Calculated properties

compound & space group & case & method & E_f [eV atom⁻¹] \\
\hline
RuRh7Pt4 & P-3m1 & - & PBEsol & 0.00 \\
Cu2Bi2O2SSe & P4mm & 2D form, 1L nanosheet & r2SCAN+D3(BJ) & -0.53 \\